Computed values

Within transition-state theory on rev-vdW-DF2//r2SCAN+rVV10, the reaction Hf(NMe2)4 → C8H23HfN4* + H* (by C-H scission; Hf(NMe2)4 = tetrakis(dimethylamido)hafnium) at a full inhibitor layer of HCOOH (bound by HCOOH → CHO2* + ½ H2; 7.6 per nm²), less one molecule per cell, on bare Ru(0001) surface (A = 1.57 nm², P = 10 Pa) (remark: not checked against measurements; the inhibitors move aside, over an unknown barrier; with estimated vibrations) is found to have an Arrhenius parameter E$_a$ for the rate constant from the adsorbed state at 250 °C of 0.37 eV, a base-10 logarithm of the unimolecular rate constant from the adsorbed state in s⁻¹ at 250 °C of 5.1, a log10(k_−1/s⁻¹) for the reverse step at 250 °C of 7.1 and a base-10 logarithm of the reactive sticking coefficient, 250 °C of -7.7.
The reaction Si-H* + BCl3 → Si-Cl* + BHCl2 on hydrogen-terminated silicon (110) surface with one H atom on each topmost Si (A = 1.25 nm², P = 10 Pa) was studied in transition-state theory on ωB97M-V//r2SCAN+rVV10 (remark: r2SCAN+rVV10 missed its lab check on sticking probabilities), where its Arrhenius parameter E$_a$ for the rate constant from the adsorbed state at 250 °C equals 1.09 eV, its base-10 logarithm of the unimolecular rate constant from the adsorbed state in s⁻¹ at 250 °C equals 0.9, its log10(k_−1/s⁻¹) for the reverse step at 250 °C equals -1.0 and its base-10 logarithm of the reactive sticking coefficient, 250 °C equals -12.2.